Computed values

HSE06 predicts that interstitial Pt in amorphous ZrO2 (mean over sites) (remark: this method failed its lab check; a learned potential made the glass) has an E(2+/0) - E_VBM of 2.85 eV and an E_CBM - E(2+/0) of 2.36 eV.
r2SCAN+U gives NaEuAsS4 (space group Ama2) an AFM–PM transition temperature T_N of 1.8 K, a mean-field critical temperature of 2.4 K, a Curie–Weiss temperature of -0.76 K, an energy width of the spin-wave spectrum of 0.25 meV, a spin-wave velocity along the fastest direction of 0.091 km/s and a magnon velocity (minimum) of 0.06 km/s.
r2SCAN with HSE06 band edges gives Nb on Zr's site in Zr3O3N2 (space group Cmcm) (site 8f at 0 0.14 0.56) (remark: further charges may be stable) a ZPL (h⁺ capture at q = 0) of 3.36 eV, a reorganization energy for hole capture by the q = 0 defect of 0.62 eV, an avg. phonon energy (h⁺ capture at q = 0) of 83 meV, a lower bound on the HR factor for hole capture at charge 0 of 7.4, a classical barrier ΔE_b for non-radiative hole capture in the 0 charge state of 3.02 eV and a luminescence band maximum for radiative capture of a hole by the defect with charge 0 of 2.74 eV.
r2SCAN gives Ni₁₄PtAu (space group Amm2) an electric field gradient V_zz at Pt of -5.87 ×10²¹ V/m², an EFG asymmetry parameter η at the Pt site of 0.06, an electric field gradient V_zz at Au of -12.4 ×10²¹ V/m², an EFG asymmetry parameter η at the Au site of 0.43, an Au quadrupolar coupling magnitude of 163 MHz and a highest zero-field quadrupole resonance frequency of the Au nuclei of 84.2 MHz.
r2SCAN+U+rVV10 predicts that V₃OF₁₁ (space group P1) has a distance to the convex hull of 13 meV per atom.
r2SCAN+rVV10 shifted to the HSE06 gap gives ZnCl₆ (space group P-1) an Abbe's number of 19.
MS2 gives chalcopyrite ZnSnAs₂ a formation enthalpy of -0.17 eV per atom. Measurements on it find a formation enthalpy of -58.6 kJ/mol.
r2SCAN predicts that glassy Zr₆₇B₂₂Nb₁₁ (remark: a learned potential made the glass; the density missed its lab check) has a Young's modulus of 84.712 GPa, a mean coordination by solid-angle shells of 11.700 and a mean bond length by solid-angle shells of 3.007 Å.
r2SCAN gives LaIrSbO₆ (space group P312) an absolute local spin moment on Ir including SOC of 0.26 μ_B and a total spin moment (SOC included) of 0.55 μB per formula unit.
r2SCAN + SOC predicts that WMoS₄ (space group P-3m1) (remark: The undoped crystal's own electrons and holes change the coefficient by 10 μV/K or more up to 10¹⁸ per cm³ at 900 K, and the second set's often at heavier doping and lower temperature too. Those values hang on the gap, and on giving electrons and holes the same relaxation time. r2SCAN usually makes a gap too narrow. HSE06 gives these bands a gap of 1.33 eV) has an undoped conductivity σ along lattice vector c divided by scattering time τ at 600 K of 0.00010 ×10¹⁸ per Ω m s and an undoped conductivity σ along lattice vector c divided by scattering time τ at 900 K of 0.0048 ×10¹⁸ per Ω m s.
r2SCAN with HSE06 band edges predicts that a niobium-on-hafnium substitution in HfZr₃O₈ (space group P1) (in the growth that favours it most) has a ΔH_f (E_F = E_VBM + E_g/2) of -0.72 eV.
r2SCAN + SOC gives Cr₂Ni₆Rh (space group Fmmm) an orbital moment per Cr atom (M ∥ c) of 0.008 μ_B, an orbital moment per Rh atom (M ∥ c) of 0.011 μ_B, a m_orb(Cr) for M ∥ a of 0.011 μ_B and a m_orb(Rh) for M ∥ a of 0.009 μ_B.
HSE06 + SOC gives holes in CuIn2PSe2 (space group I-4m2) a S (600 K, doping 1e+18 cm⁻³) of 618 μV/K, a S (600 K, doping 1e+19 cm⁻³) of 422 μV/K, a S (600 K, doping 1e+20 cm⁻³) of 237 μV/K and a S (600 K, doping 1e+21 cm⁻³) of 99 μV/K.
r2SCAN gives Au-197 Mossbauer data on ScAuGa₂ (space group Cmcm) a ΔE_Q(Au) of 1.02 mm/s, an electric field gradient V_zz at Au of 9.14 ×10²¹ V/m² and an EFG asymmetry parameter η at the Au site of 0.58.
r2SCAN + SOC predicts that CrCoNi₂ (space group I-4m2) has an orbital moment per Cr atom (M ∥ c) of 0.003 μ_B and a m_orb(Cr) for M ∥ a of -0.001 μ_B.
r2SCAN + SOC gives Hf2MoFe3 (space group R-3m) an orbital moment per Hf atom (M ∥ c) of -0.015 μ_B, an orbital moment per Fe atom (M ∥ c) of 0.044 μ_B and a m_orb(Hf) for M ∥ a of -0.013 μ_B.
r2SCAN gives BaSr₄In (space group P4/mmm) an electric field gradient V_zz at Ba of -7.56 ×10²¹ V/m², an EFG asymmetry parameter η at the Ba site of 0.00, a Ba quadrupolar coupling magnitude of 43.1 MHz, a highest zero-field quadrupole resonance frequency of the Ba nuclei of 21.6 MHz, an electric field gradient V_zz at In of -6.20 ×10²¹ V/m² and an EFG asymmetry parameter η at the In site of 0.00.
r2SCAN + SOC gives ScFe₃Ge₂ (space group P6₃/mmc) an orbital moment per Sc atom (M ∥ c) of -0.013 μ_B and a m_orb(Sc) for M ∥ a of -0.019 μ_B.
r2SCAN predicts that Ba₂CoN₂ (space group I4/mmm) has an ab-plane hole mass of 6.1 mₑ and a hole effective mass along the c axis of 30 mₑ.
r2SCAN predicts that SrPb₂OsO₆ (space group P2₁/c) has an electric field gradient V_zz at Os of -7.72 ×10²¹ V/m², an EFG asymmetry parameter η at the Os site of 0.65, an Os quadrupolar coupling magnitude of 161 MHz and a highest zero-field quadrupole resonance frequency of the Os nuclei of 85.6 MHz.
r2SCAN+rVV10 shifted to the HSE06 gap gives Cr2Se2IBr (space group Pmm2) a direct-transition absorption coefficient α(589 nm) of 11 per μm.
DD-RSH-CAM predicts that a gallium-on-germanium substitution in GeS (space group P2₁/m) (remark: The perfect crystal gains by a distortion that a defect or a carrier set off in another calculation, so it is probably unstable at 0 K, and these numbers are for the undistorted form) has an E(+/0) - E_VBM of 0.01 eV, an E_CBM - E(+/0) of 0.38 eV, an E(0/-) - E_VBM of 0.04 eV and an E_CBM - E(0/-) of 0.35 eV.
r2SCAN+rVV10 gives BSeF (space group R3m) (at 600 K) an a-axis lattice thermal conductivity of a single 100 nm grain of 6.8 W/m·K and a lattice thermal conductivity κ_L of an individual 100 nm crystallite along the b axis of 6.8 W/m·K.
r2SCAN gives IrZnB (space group P21/m) an electric field gradient V_zz at Ir of -22.9 ×10²¹ V/m², an EFG asymmetry parameter η at the Ir site of 0.79, an Ir quadrupolar coupling magnitude of 452 MHz and a highest zero-field quadrupole resonance frequency of the Ir nuclei of 249 MHz.
HSE06 + SOC predicts that electron carriers in SrP₈N₁₄ (space group Cmcm) has a S (900 K, doping 1e+18 cm⁻³) of -639 μV/K, a S (900 K, doping 1e+19 cm⁻³) of -441 μV/K, a S (900 K, doping 1e+20 cm⁻³) of -248 μV/K and a S (900 K, doping 1e+21 cm⁻³) of -89 μV/K.
r2SCAN gives Sr₂Pd₄AuGa₃ (space group P-4m2) an Au quadrupolar coupling magnitude of 81.6 MHz and a highest zero-field quadrupole resonance frequency of the Au nuclei of 40.8 MHz.
r2SCAN with HSE06 band edges predicts that a titanium-on-tantalum substitution in Sr₂GaTaO₆ (space group I4/m) (in the growth that favours it most) has a ΔH_f (E_F = E_VBM + E_g/2) of -0.58 eV.
r2SCAN predicts that Os-189 Mossbauer data on Os₂Al₃ (space group I4/mmm) has a Mössbauer quadrupole coupling of osmium of -5.82 mm/s, an electric field gradient V_zz at Os of -8.18 ×10²¹ V/m² and an EFG asymmetry parameter η at the Os site of 0.00.
r2SCAN+rVV10 predicts that Ba₁₂PtAu₅ (space group C2/m) has an electric field gradient V_zz at Pt of -0.61 ×10²¹ V/m² and an EFG asymmetry parameter η at the Pt site of 0.15.
r2SCAN gives BaPdAuGaSn (space group P4/nmm) an electric field gradient V_zz at Au of 3.95 ×10²¹ V/m² and an EFG asymmetry parameter η at the Au site of 0.00.
r2SCAN + SOC predicts that VF₃ (space group P2₁/c) has a MAE density of 0.094 MJ/m³ and a magnetic anisotropy ΔE of 0.029 meV per magnetic atom.
r2SCAN gives Sr6ON2F3 (space group C2/m) a distance to the convex hull of 75 meV per atom and a crystal binding energy relative to isolated atoms of 4.50 eV per atom.